First-principles data

r²SCAN run on Sr3ZnPdO6 in R-3c finished: average atomic basin volume of strontium from Bader analysis = 15.9 Å³, average atomic basin volume of zinc from Bader analysis = 10.6 Å³, average atomic basin volume of palladium from Bader analysis = 10.4 Å³, average atomic basin volume of oxygen from Bader analysis = 13.2 Å³
r²SCAN+rVV10 run on triclinic C18H28MnN6O2S2 in P-1 finished: average atomic basin volume of nitrogen from Bader analysis = 14.7 Å³, average atomic basin volume of hydrogen from Bader analysis = 6.0 Å³, average atomic basin volume of manganese from Bader analysis = 10.2 Å³, average atomic basin volume of carbon from Bader analysis = 9.9 Å³, average atomic basin volume of oxygen from Bader analysis = 15.6 Å³, average atomic basin volume of sulfur from Bader analysis = 32.6 Å³
r²SCAN run on Y4PtPS2 in P2/m finished: average atomic basin volume of yttrium from Bader analysis = 15.1 Å³, average atomic basin volume of platinum from Bader analysis = 33.1 Å³, average atomic basin volume of phosphorus from Bader analysis = 30.4 Å³, average atomic basin volume of sulfur from Bader analysis = 28.2 Å³
r²SCAN run on Sr2Ni2Cu in Immm finished: average atomic basin volume of strontium from Bader analysis = 19.9 Å³, average atomic basin volume of nickel from Bader analysis = 21.8 Å³, average atomic basin volume of copper from Bader analysis = 21.6 Å³